SevenNet-l3i5 (machine-learned potential) run on cubic Nb6AlSn in Pm-3 (remark: doubtful: the cell and its end members may not have kept one structure) finished: excess enthalpy over a mechanical mixture of Pm-3n Nb3Al and Pm-3n Nb3Sn = 5.028 meV per atom